Q: What does r²SCAN give for orthorhombic lithium titanium oxyphosphate?
A: The highest polar longitudinal optical phonon frequency is 1187 1/cm.

Q: What does r²SCAN + spin-orbit coupling give for p-type conduction in lutetium scandium oxide (Pnma)?
A: The thermoelectric power (TEP) at 600 K with doping of 1e+18 per cubic centimetre is 820 μV/K, the thermoelectric power (TEP) at 600 K with doping of 1e+19 per cubic centimetre is 622 μV/K, the thermoelectric power (TEP) at 600 K with doping of 1e+20 per cubic centimetre is 423 μV/K and the thermoelectric power (TEP) at 600 K with doping of 1e+21 per cubic centimetre is 227 μV/K.

Q: What does r²SCAN+U and HSE06 give for Hf1 Mn1 O6 Sn1 (P4₂nm)?
A: The static dielectric constant ε0 is 18.

Task: estimate the r²SCAN result for F6 Pt1 Rh1 (P1̄) (calculated at 300 K).
Answer: phonon thermal conductivity 11 W/m-K, isotopically pure κph 11 W/m-K, phonon thermal conductivity for a grain size of 100 nm 8.1 W/m-K, lattice thermal diffusivity 4.0 mm²/s, volumetric specific heat at constant volume 2.74 MJ/(m³ K) and heat-capacity-weighted mean anharmonic linewidth relative to frequency (%) 2.3

Q: What does r²SCAN and HSE06 give for Al1 Mn1 S7 Y3 (P6₃)?
A: The electronic dielectric constant is 6.24, the lattice contribution to the static dielectric constant is 9.77, the index of refraction is 2.50, the optical anisotropy Δn is 0.036, the reflectivity below the band gap is 0.183 and the αe is 37.9 Å³ per formula unit.

Task: estimate the r²SCAN and HSE06 result for Ba1 Fe1 N3 (Cmcm) (remark: has imaginary modes).
Answer: electronic dielectric constant 8.08, index of refraction 2.84, optical anisotropy Δn 1.002, reflectivity below the band gap 0.230, αe 12.7 Å³ per formula unit and highest polar longitudinal optical phonon frequency 1555 1/cm

Q: What does r²SCAN give for tetragonal yttrium oxide chloride (P4/nmm) (calculated at 300 K)?
A: The 50% quantile of the κL-weighted phonon frequency distribution for a 100 nm grain size is 115 1/cm and the 90% quantile of the κL-weighted phonon frequency distribution for a 100 nm grain size is 440 1/cm.

Task: estimate the HSE06 + spin-orbit coupling result for p-type conduction in Ba4 O10 Zr3 (I4/mmm).
Answer: thermoelectric power (TEP) at 900 K with doping of 1e+18 per cubic centimetre 843 μV/K, thermoelectric power (TEP) at 900 K with doping of 1e+19 per cubic centimetre 645 μV/K, thermoelectric power (TEP) at 900 K with doping of 1e+20 per cubic centimetre 447 μV/K and thermoelectric power (TEP) at 900 K with doping of 1e+21 per cubic centimetre 250 μV/K